First-principles data

Q: What does DFT-LDA give for α-quartz GeO<sub>2</sub> (remark: doubtful)?
A: The E − E(Fd-3m) is -150.5 meV atom⁻¹.

Q: What does r2SCAN+D4 give for β-Si<sub>3</sub>N<sub>4</sub>?
A: The E − E(Fd-3m) is -144.4 meV atom⁻¹.

Task: estimate the MACE-MPA-0+D3(BJ) (machine-learned potential) result for SnS2 (space group I-42d).
Answer: E − E(Fd-3m) 125.9 meV atom⁻¹